First-principles data

compound	symmetry	theory	result
MnGa	P213	DFT (LDA)	net spin moment 1.2 μB/atom
NbSi₂TaY₂	P4̄m2	optB88-vdW	mean atomic volume 21 Å^3/atom